## a-MoO₃ vs. a-HfO₂ substrate pair (the former modeling Mo native oxide with 4.1 OH/nm², the latter with 6.7 OH/nm²), initial uptake of tetrakis(tert-butoxo)hafnium with no inhibitor, precursor at 10 Pa
transition-state theory on HSE06-D3(BJ)//r2SCAN+rVV10 (no better than guessing on published processes) results
remark: r2SCAN+rVV10 missed its lab check on sticking probabilities; first steps on ideal surfaces, not a film's selectivity; one patch of a glass that a learned potential made; this approach missed its lab check on selectivity; uptake on oxidised Mo may be too high
log₁₀ of the uptake selectivity ratio, oxidized Mo over HfO₂, at 150 °C: 0.0
log₁₀ of the uptake selectivity ratio, oxidized Mo over HfO₂, at 250 °C: 0.0
log₁₀ of the uptake selectivity ratio, oxidized Mo over HfO₂, at 350 °C: 0.0